First-principles data

Task: estimate the r²SCAN + SOC result for hole carriers in m-LaO4V.
Answer: Seebeck coefficient (1e+18 cm⁻³ doping, 300 K) 668 uV/K, Seebeck coefficient (1e+19 cm⁻³ doping, 300 K) 470 uV/K, Seebeck coefficient (1e+20 cm⁻³ doping, 300 K) 277 uV/K and Seebeck coefficient (1e+21 cm⁻³ doping, 300 K) 112 uV/K